DFT results

We ran RPBE on rescaled PBEsol geometries on the A step (close-packed, with a square microfacet) on the (111) surface of Cu (Fm-3m) (unreconstructed, one layer high) (remark: the same calculation in r2SCAN+rVV10 missed its lab check) and found that its step-edge energy per unit length normalised by that of the close-packed B-type edge (triangular microfacet) is 1.09 and its step formation energy β per unit length extrapolated to infinite terrace width from 5.8–12.4 Å wide terraces is 90.4 meV/Å. We ran r²SCAN-D4//ωB97X-D3(BJ) on the reaction WO<sub>2</sub>Cl<sub>2</sub>(g) + e⁻ → WO<sub>2</sub>Cl⁻(g) + Cl(g) (remark: not checked against measurements) and found that its thermochemical onset at 0 K is 2.38 eV. We ran r²SCAN molecular dynamics on one impact of a neutral 25 eV Ar atom on chlorinated monoclinic HfO2(-111), with 2.3 terminal Cl and 6.9 bridging Cl per nm² (incident along the normal, aimed at a point 0.1 Å from the highest Hf atom, on a line that passes 0.10 Å from Hf at the top and 1.27 Å from O 1.5 Å below the top, slab at 0 K, depths below the host's highest atom, negative above it) (remark: one trajectory, not a mean) and found that its kinetic energy (KE) of the bombarding particle after 36.7 fs is 0.82 eV, its kinetic energy (KE) of the bombarding particle after 48.8 fs is 8.26 eV, its kinetic energy (KE) of the bombarding particle after 58.9 fs is 8.96 eV, its kinetic energy (KE) of the bombarding particle after 68.7 fs is 9.16 eV, its kinetic energy (KE) of the bombarding particle after 88.2 fs is 9.24 eV and its kinetic energy (KE) of the bombarding particle after 98 fs is 9.24 eV. We ran optB88-vdW//r²SCAN+rVV10 on the reaction MoOCl4 → MoCl4* + O* on (0001) face of ruthenium with atomic oxygen adsorbed in one of every four hcp hollows (2×2 periodicity) (1.01 nm² surface unit cell) (remark: r2SCAN+rVV10 missed its lab check on barriers; a higher saddle may lie on the way) and found that its ΔE‡ (from the adsorbed state) is 0.75 eV and its transition-state energy referenced to the reactants at infinite separation is -2.22 eV. We ran r²SCAN ΔSCF on an oxygen self-interstitial paired with tungsten on the hafnium site in ordered Hf<sub>0.5</sub>Zr<sub>0.5</sub>O<sub>2</sub> (#7) (polar orthorhombic phase, Hf and Zr in alternate (001) planes, charge +2, on the O site with 2 Zr at 2.04 to 2.16 Å and 1 Hf at 2.13 Å, atom: Zr with 8 O at 2.09 to 2.32 Å, 2.1 Å from the defect) (remark: such values missed their lab check, which had only other elements) and found that its Zr 3d binding energy shift with respect to the pristine bulk is 0.28 eV, its initial-state contribution to the Zr 3d core-level shift relative to the perfect crystal is 0.29 eV and its final-state contribution to the Zr 3d core-level shift relative to the perfect crystal is -0.01 eV. When the reaction MoO2Cl2 → MoO2Cl* + Cl* at a full inhibitor layer of trichloro(propyl)silane (bound by Si(nPr)Cl3 → SiC3H7* + 3 Cl*; 2.0 per nm²) on bare Mo(110) (1.54 nm² cell) is calculated with r²SCAN+rVV10 (remark: not checked against measurements; the inhibitors move aside, over an unknown barrier; the top may be a constrained point on the way into the layer), the transition-state energy referenced to the reactants at infinite separation is -0.51 eV. We ran RPBE//rev-vdW-DF2 on the reaction Ta(HCl)(NH)Cl2* → Ta(NH)Cl2* + HCl* on N-terminated ε-TaN(10-11) (remark: a reactant or product has no intact minimum) and found that its activation energy (E<sub>a</sub>) relative to the adsorbed reactant state is 0.73 eV. When niobium on the tin site in cassiterite (SnO<sub>2</sub>) (charge state +1, free-carrier scattering neglected, defect concentration 1 × 10²⁰ cm⁻³) is calculated with HSE06 (partly with r²SCAN force constants) + T-matrix and Boltzmann transport (remark: the same calculation in r2SCAN missed its lab check on dopants that give free carriers; the defect's scattering is probably a little low; the change in the bonds probably reaches beyond the atoms calculated), the mode-averaged phonon-defect scattering rate at ν = 1.5 THz is 0.34 ns⁻¹, the mode-averaged phonon-defect scattering rate at ν = 2 THz is 1.8 ns⁻¹, the mode-averaged phonon-defect scattering rate at ν = 3 THz is 41 ns⁻¹, the mode-averaged phonon-defect scattering rate at ν = 4 THz is 33 ns⁻¹, the mode-averaged phonon-defect scattering rate at ν = 6 THz is 27 ns⁻¹ and the mode-averaged phonon-defect scattering rate at ν = 8 THz is 65 ns⁻¹. When the reaction HfCp(NMe2)3 → C11H22HfN3* + H* (by C-H scission; HfCp(NMe2)3 = (cyclopentadienyl)tris(dimethylamido)hafnium) at a full inhibitor layer of hexanethiol (bound by HexSH → C6H13S* + ½ H2; 6.1 per nm²) on clean W(110) (1.48 nm² periodic slab, gas held at 10 Pa) is calculated with transition-state theory on optB88-vdW//r²SCAN+rVV10 (remark: not checked against measurements; from a constrained structure, not a true saddle; other bonds change too; the inhibitors move aside, over an unknown barrier; with estimated vibrations), the decadic logarithm of the rate coefficient in s⁻¹ for reaction out of the adsorbed state at 250 °C is -110.1. We ran r²SCAN+rVV10 on a free-standing (0001)-cut membrane of corundum-structured Al<sub>2</sub>O<sub>3</sub> (R-3c) comprising 8 cationic layers (hkl for a 4.8 × 4.8 × 13.0 Å cell, ε<sub>biax</sub> = +2%, bare) (remark: not checked against measurements) and found that its ⟨d<sub>M</sub>–O⟩ for surface μ_3-O is 1.80 angstrom and its ⟨q<sub>Bader</sub>⟩ of surface O_3c is -1.65 e. We ran DFT-r2SCAN on an extra Ir atom in amorphous HfO2 (charge +1, mean over cells' lowest sites) (remark: a learned potential made the glass) and found that its Bader charge of Ir is 0.49 e and its total magnetic moment is 0 Bohr magnetons. We ran HSE06 (partly with r²SCAN force constants) + T-matrix and Boltzmann transport on phosphorus on the aluminum site in w-AlN (charge state +2, free-carrier scattering neglected, defect concentration 1 × 10²⁰ cm⁻³) (remark: the same calculation in r2SCAN missed its lab check on dopants that give free carriers; the defect's scattering is probably a little low) and found that its average defect scattering rate of 2 THz phonons from the force-constant difference alone is 0.045 ns⁻¹, its average defect scattering rate of 3 THz phonons from the force-constant difference alone is 0.31 ns⁻¹, its average defect scattering rate of 4 THz phonons from the force-constant difference alone is 1.3 ns⁻¹, its average defect scattering rate of 6 THz phonons from the force-constant difference alone is 11 ns⁻¹, its average defect scattering rate of 8 THz phonons from the force-constant difference alone is 57 ns⁻¹ and its average defect scattering rate of 12 THz phonons from the force-constant difference alone is 70 ns⁻¹. We ran rev-vdW-DF2 on the surface reaction BN(ads) → B(ads) + N(ads) on Co/Si-terminated CoSi(100) (remark: not checked against measurements) and found that its ΔE<sub>rxn</sub> (species adsorbed separately) is 1.37 eV. We ran DFT-HSE06 on carbon on the aluminum site in B3 AlAs (q = -1) (remark: from a small supercell, whose images affect the defect strongly) and found that its d(C–As) for the 4 closest As atoms is 2.21 angstrom. When the electron-induced ion-pair dissociation of gaseous SiF(NH<sub>3</sub>) into NH<sub>3</sub>⁺ and SiF⁻ is calculated with CCSD(T)//ωB97X-D3(BJ) (remark: not checked against measurements), the thermochemical onset at 0 K is 10.03 eV. When polar orthorhombic (Pca21) Hf0.5Zr0.5O2 with Ca on 3.12% of the cation sites and compensating vacancies on 1.56% of the O sites ((111) film at -2% biaxial strain, one quasi-random Zr16Hf15CaO63 cell, uniform polarization reversal with the polar and spacer layers swapping roles) is calculated with r²SCAN+rVV10, the V‡ per cation site is 33.42 Å³ and the computed energy gap (at the transition state) is 4.19 eV.